Calculated properties

Q: What does HSE06-D3//r²SCAN+rVV10 give for Zr(OiPr)4 adsorbed on hydroxylated α-Al2O3(0001), with 15.3 bridging OH per nm² (adsorbed without dissociation, 0.73/nm²) (remark: not checked against measurements; counts from the monomer, though the vapour can be largely dimers)?
A: The adsorption energy (negative if bound) is -2.20 eV.

Task: estimate the rev-vdW-DF2//r²SCAN+rVV10 result for the reaction OctPO3H2 → C8H18O3P* + H* (by O-H scission; OctPO3H2 = octylphosphonic acid) on bare (111) face of copper (A = 1.48 nm² per cell) (remark: not checked against measurements).
Answer: reaction energy (from the separated reactants to the adsorbed products, with the surface annealed) -1.55 eV

Task: estimate the harmonic transition-state theory on r²SCAN+rVV10//rev-vdW-DF2 result for the reaction Al(CH3CH(CH2)CH3)2(Me-amd)* → Al(CH3CH(CH2)CH3)2* + Me-amd* on Al/Ni-terminated NiAl(110) (Me-amd: N,N'-dimethylacetamidinate) (remark: the same calculation in rev-vdW-DF2 missed its lab check on barriers).
Answer: log10 of the forward rate constant in s⁻¹ (200 °C) 11.8, log10 of the forward rate constant in s⁻¹ (300 °C) 12.0, log10 of the forward rate constant in s⁻¹ (400 °C) 12.1, log10 of the backward rate constant in s⁻¹ (300 °C, per site at unit coverages) 9.1 and log10 of the reaction probability per collision from the gas (300 °C) 0.0

Q: What does HSE06-D3(BJ)//r²SCAN+rVV10 give for the etch step (*O)2SiF2 + HF(g) + HF(g) → (*O)SiF3 + *OH + HF(g) (HF breaking the Si-O back bond, with a second HF as the proton's relay; once the site has reacted with 1 HF) on amorphous SiO2 terminated with free OH groups at 1.4 per nm² (fourfold-coordinated Si, initially 1.58/1.58 Å from its F neighbors and 1.59/1.60 Å from its O neighbors, 1.60 Å bond dissociates, 1.45 nm² simulation cell) (remark: r2SCAN+rVV10 missed its lab check on barriers; a lower adsorbed state, with the proton already passed, may exist; one patch of a glass that a learned potential made; one site of one small amorphous model; the surface is metastable, as it has a lower form)?
A: The activation barrier (from the adsorbed state) is 0.72 eV.

Q: What does HSE06 ΔSCF on r²SCAN geometries give for an In atom (with a share of the trapped electrons; neighbours O at 2.10, 2.11, 2.48 and 2.49 Å; H at 1.95 Å; nearest metal In at 2.77 Å; 1.43 Å from the defect) at an O vacancy holding one H (charge -1; as H on metal; the missing O was bonded to 2 In and 1 Ga; nearest metals In at 1.4 Å, In at 2.1 Å, Ga at 2.7 Å, Ga at 3.2 Å and Zn at 3.2 Å) in a-InGaZnO4 at a low density of 5.53 g/cm³ (remark: not checked against measurements; a learned potential made the glass; it may ionize in a larger cell; metals trap two of the electrons, and in HSE06 such forms are almost never as stable as charge +1; without the cell's charged background, about 0.2 eV higher per unit of positive charge)?
A: The core-level In 3d binding-energy shift (relative to its element's mean in the defect-free film) is -0.56 eV.

Q: What does RPBE on r²SCAN geometries give for Ru diffusing by the vacancy mechanism in rhodium (Rh) (Fm-3m) (replacing rhodium, with a rhodium-site vacancy as its partner)?
A: The magnetic moment of Ru (at the transition state) is 0.93 μB.

Q: What does DD-RSH-CAM give for W in an interstitial position in YAG (YAG) (Ia-3d) (remark: a lower state may be missing; this method missed its lab check on levels)?
A: The zero phonon line (hole capture at charge +3) is 4.29 eV, the relaxation energy (hole capture at charge +3) is 1.31 eV, the mean phonon energy (hole capture at charge +3) is 87 meV, the classical barrier to nonradiative capture (hole capture at charge +3) is 1.68 eV, the emission peak if radiative (hole capture at charge +3) is 2.98 eV and the emission width at 300 K (hole capture at charge +3) is 0.82 eV.

Task: estimate the harmonic transition-state theory on rev-vdW-DF2 result for scission of surface-bound CH3NCH into surface-bound CH3 and HCN on the Si/Ti termination of Ti5Si3(0001) (remark: this method missed its lab check on barriers; the program warned about an electronic state).
Answer: log10 of the forward rate constant in s⁻¹ (200 °C) 3.2, log10 of the forward rate constant in s⁻¹ (300 °C) 5.1, log10 of the forward rate constant in s⁻¹ (400 °C) 6.5 and log10 of the backward rate constant in s⁻¹ (300 °C, per site at unit coverages) -11.1

Task: estimate the HSE06 result for substitutional Si on the N site in aluminum nitride (AlN) (spin-polarized, total moment 2 μB at charge state +3 and 3 μB at charge state +2) (remark: one charge is never the lowest (negative U); the spin is unsure; a lower electronic state was found; one vibration describes it poorly; such barriers missed their lab check, and real ones can be far lower).
Answer: Marcus capture barrier (electron capture at charge +3) 0.67 eV, classical capture barrier from the configuration-coordinate curves (hole capture at charge +2) 0.01 eV and Marcus capture barrier (hole capture at charge +2) 0.03 eV

Q: What does rev-vdW-DF2 give for the Ag_Al defect 4.1 Å beneath the Al/Co-terminated (110) surface of CoAl (remark: this method missed its lab check on pure metals)?
A: The substitution energy (Ag taken from solid Ag, Al returned to solid Al) is 2.88 eV.

Task: estimate the HSE06 on r²SCAN geometries result for potassium interstitial at the 90° Shockley partial in silicon (Si) (Fd-3m) (Burgers vector 1/6⟨112⟩, line along ⟨110⟩, glide plane (111), core structure: glide set, with the double-period reconstruction, one defect per 15.4 Å of line) (remark: the same calculation in r2SCAN missed its lab check).
Answer: binding energy to the dislocation (positive if they attract, charge +1) 2.78 eV

Task: estimate the ωB97M-V/C-PCM//B3LYP-D4 with no outer waters result for the reaction of [Pd(H2O)4]²⁺ with NO3⁻ in water to give [Pd(NO3)(H2O)3]⁺ and H2O (ligand, in any protonation state: nitrate) (remark: the same calculation in ωB97M-V/SMD missed its lab check).
Answer: log10 of the binding constant at 25 °C 9.3